DFT results

Within transition-state theory on r2SCAN+rVV10, the reaction [C2H5O]* + MoO2Cl2 → Cl* + [C2H5O]MoO2Cl* at a full inhibitor layer of ethanol (bound by EtOH → C2H5O* + ½ H2; 5.4 per nm²), less one molecule per cell, on bare Co(0001) slab (at a gas pressure of 10 Pa, in a 1.47 nm² simulation cell) (remark: not checked against measurements; a lower path may exist; from a constrained structure, not a true saddle; the reference layer relaxed to a lower form; the top may be a constrained point on the way into the layer; with estimated vibrations) is found to have an Arrhenius activation energy Ea with the adsorbed state as initial state, T = 400 °C of 1.91 eV, a log10(A / s⁻¹) for the reaction from the adsorbed state at 400 °C of 13.6, a base-10 logarithm of the unimolecular rate constant from the adsorbed state in s⁻¹ at 400 °C of -0.7, a log10 of the rate constant of the reverse reaction in s⁻¹ at 400 °C of -3.3 and a log10 of the fraction of impinging molecules that react at 400 °C of -0.4.
Sn on Si's site in 4H-SiC [P63mc] (4H polytype, hexagonal (h) Si site, neutral) was studied in PBEsol (remark: from a small supercell, whose images affect the defect strongly), where its distance between Sn and its 3 nearest C neighbours equals 2.08 Å, its Sn–C stretching force constant for the 3 nearest C neighbors equals 12.7 eV/Å², its interatomic distance r(Sn–C) to the 4th closest C atom equals 2.09 Å and its spring constant along the line from tin to the 4th closest carbon atom equals 11.7 eV/Å².
Within transition-state theory on rev-vdW-DF2//r2SCAN+rVV10, HfCl4 adsorbed on a full inhibitor layer of trimethoxy(propyl)silane (bound by Si(nPr)(OMe)3 + H* → SiC5H13O2* + CH4O; 1.6 per nm²) on amorphous Ta2O5 with 4.7 OH per nm² (1.27 nm² cell, gas at 10 Pa) (remark: not checked against measurements; one patch of a glass that a learned potential made; the slab has a lower form; with estimated vibrations) is found to have a common logarithm of the fraction of sites occupied by the intact molecule at equilibrium at 250 °C, disregarding reactions of -0.8.
Within harmonic transition-state theory on rev-vdW-DF2, the dissociation of Al(N(CH3)2)I* into AlI* and N(CH3)2* on Al-terminated γ-TiAl(110) (remark: this method missed its lab check on barriers) is found to have a log10 of the forward rate constant in s⁻¹ at 200 °C of 3.6, a log10 of the forward rate constant in s⁻¹ at 300 °C of 5.3, a log10 of the forward rate constant in s⁻¹ at 400 °C of 6.5 and a log10 of the reverse rate constant in s⁻¹ at 300 °C, per site at unit coverages of 8.8.
An O atom (bonded to 2 In and 2 Zn; 2.96 Å from the defect) at interstitial H (charge +1; as a hydroxyl; nearest metals Zn at 2.4 Å, In at 2.6 Å, In at 2.7 Å, In at 2.8 Å and In at 2.8 Å) in amorphous InGaZnO4 cooled from the melt at 3 K/ps was studied in r2SCAN (remark: such values missed their lab check; a learned potential made the glass), where its C_Q (e²qQ/h) of ¹⁷O equals -2.68 MHz and its asymmetry parameter of the nuclear quadrupole interaction equals 0.26.
the formation of [Al(HO2)(H2O)5]²⁺ from [Al(H2O)6]³⁺ and HO2⁻ in aqueous solution with release of H2O (ligand, in any protonation state: peroxide) was studied in ωB97M-V/SMD//B3LYP-D4 with 12 explicit outer waters plus a DLPNO-CCSD(T) correction found without them (remark: the same calculation in ωB97M-V/SMD missed its lab check; the method's mean absolute error on like measurements is 2.3 log units), where its base-10 logarithm of the binding constant K at 25 °C equals 7.3.
Within transition-state theory on rev-vdW-DF2//r2SCAN+rVV10, ethanethiol adsorbed on bare TiN(100) surface (at a gas pressure of 10 Pa, in a 1.16 nm² simulation cell) (remark: not checked against measurements) is found to have a common logarithm of the fraction of sites occupied by the intact molecule at equilibrium at 250 °C, disregarding reactions of -5.7.
An O atom (bonded to 2 Ga and 1 Zn; 2.68 Å from the defect) at an O vacancy holding one H (charge +1; as H on metal; the missing O was bonded to 1 In and 2 Ga; nearest metals Zn at 2.0 Å, In at 2.3 Å, Ga at 2.7 Å, Ga at 3.1 Å and Ga at 3.4 Å) in amorphous In-Ga-Zn oxide (In:Ga:Zn = 1:4:1) was studied in r2SCAN (remark: not checked against measurements; a learned potential made the glass; includes a lasting rearrangement of the glass; without the cell's charged background, about 0.2 eV higher per unit of positive charge; with the core hole its sign may differ), where its initial-state O 1s core-level shift (CLS) from the mean O binding energy in the defect-free film equals 0.56 eV and its initial-state O 1s core-level shift (CLS) from the same atom's binding energy in the pristine structure equals -0.19 eV.
An N atom (in C12H33N4Ti; bonded to H, 2 C and Ti) of reacted Ti(NEtMe)4 (turned into C12H33N4Ti (with H from the slab, on O)) on α-cristobalite SiO2(101) slab with single (Q3) silanols at a coverage of 4.9 nm⁻² (coverage = 0.61/nm2) was studied in r2SCAN on r2SCAN+rVV10 geometries (remark: other products may be lower), where its ground-state Bader charge of N equals -1.17 e, its q_Bader(N) with the core hole (hole charge included) equals -1.20 e and its Bader electrons gained by the adsorbate upon core-hole creation (overestimates the charge transfer) equals 0.07.
Within r2SCAN, substitutional N at the O site in amorphous Ga2O3 (on a threefold-coordinated O site with Ga neighbors at 1.83, 1.90 and 1.93 Å in the pristine host) (remark: a learned potential made the glass; not checked against measurements, and a related check on crystals missed; one site in one model) is found to have an E(+/-) - E_VBM of 0.96 eV.
Tricarbonyl(2,3-dimethylbutadiene)ruthenium adsorbed on a full inhibitor layer of acetic acid (bound by AcOH + NH2* → C2H3O2* + NH3; 4.3 per nm²) on a-Si3N4 slab terminated by NH2 (4.3 nm⁻²) and NH (4.3 nm⁻²) (1.16 nm² surface unit cell) was studied in transition-state theory on rev-vdW-DF2//r2SCAN+rVV10 (remark: not checked against measurements; one patch of a glass that a learned potential made; the slab has a lower form; with estimated vibrations), where its log10[k_des,mol (s⁻¹)] at 150 °C equals 12.5.
Within HSE06-D3(BJ)//r2SCAN+rVV10, the etch step *Hf + *OH + HCl(g) → *Hf-Cl + H2O(g) (HCl turning OH into H2O) on hydroxylated m-HfO2(001) [7.6 bridging OH nm⁻²] (surface unit cell of 1.06 nm²) (remark: not checked against measurements) is found to have an adsorption energy before reaction (negative if bound) of -0.40 eV and an energy change of reaction, separated reactants to products after desorption of -0.06 eV.